SevenNet-l3i5 (machine-learned potential) run on NaLiAgF6 (P-31c, #163) finished: compression modulus = 28 GPa
r2SCAN+rVV10 run on ScS (P63/mmc, #194) finished: compression modulus = 108 GPa
r2SCAN run on SrLiBi (P-6m2) finished: compression modulus = 30 GPa
MACE-MPA-0+D3(BJ) (machine-learned potential) run on BiSb3P4Se4 (P1, #1) finished: compression modulus = 21 GPa
HSE06 run on Cd2NiC10N4O8H14Cl4 (P-1, #2) finished: compression modulus = 17 GPa
PBEsol run on cotunnite-type CdF2, lattice parameters set to CaF2 values finished: compression modulus = 80 GPa [observed: unstrained CdF2 (Fm-3m): bulk modulus 105.4 GPa (adiabatic)]
SevenNet-0 (machine-learned potential) run on Sc3Al (Pm-3m, #221), lattice parameters set to Sc3Sn values finished: compression modulus = 50 GPa
PET-OMat-S (machine-learned potential) run on Eu3TiPt4 (P4/mmm, #123) finished: compression modulus = 92 GPa
PBEsol run on BaAg2Ga3 (P6/mmm, #191) finished: compression modulus = 66 GPa
PBEsol run on Ta4Mn (I4/m) finished: compression modulus = 222 GPa
PBEsol run on Na2SnI4 (Cmmm, #65) finished: compression modulus = 11 GPa
SevenNet-0 (machine-learned potential) run on Co3NiGe4 (C2/m) finished: compression modulus = 128 GPa
rev-vdW-DF2 run on AlCl3 (R-3, #148) finished: compression modulus = 24 GPa
PBEsol run on Co3Ni (P4/mmm, #123) finished: compression modulus = 238 GPa
PBEsol run on Ga4In3N7 (R3m, #160) finished: compression modulus = 158 GPa
PBEsol run on Ba2Cu4Sn3Bi (P-4m2, #115), lattice parameters set to Ba2Pd4Sn3Bi values finished: compression modulus = 52 GPa
MACE-MPA-0 (machine-learned potential) run on PdPtGe (P63mc, #186) finished: compression modulus = 152 GPa
PBEsol run on LiSc4Co2 (R-3m, #166) finished: compression modulus = 82 GPa
PET-OMat-S (machine-learned potential) run on Ta5W4 (P-3m1, #164) finished: compression modulus = 228 GPa
PET-OMAD-S (machine-learned potential) run on Au4Ag2Cd3 (C2/m, #12) finished: compression modulus = 110 GPa
MACE-MPA-0 (machine-learned potential) run on Mo8Ni (I4/mmm) finished: compression modulus = 261 GPa
PET-MAD-S 1.6 (machine-learned potential) run on HfZrAg8 (C2/m) finished: compression modulus = 105 GPa
MACE-MPA-0 (machine-learned potential) run on Mg2ScIn3 (Cmmm, #65) finished: compression modulus = 52 GPa
PET-OMat-S (machine-learned potential) run on NiIr2Si2 (P-3m1, #164), lattice parameters set to RuIr2Si2 values finished: compression modulus = 173 GPa